Simulation summary

| compound | system | theory | remark | quadrupole interaction constant C_Q of the ⁷¹Ga nucleus [MHz] |
|---|---|---|---|---|
| InGaZnO<sub>4</sub> (amorphous) | Ga atom (bonded to 5 O; 3.69 Å from the defect) at an O vacancy (charge 0; the missing O was bonded to 1 In, 2 Ga and 1 Zn; nearest metals In at 1.6 Å, Zn at 2.0 Å, Ga at 2.3 Å, Ga at 2.5 Å and Ga at 2.8 Å) | LAK on r2SCAN geometries | such values missed their lab check; a learned potential made the glass | -14.8 |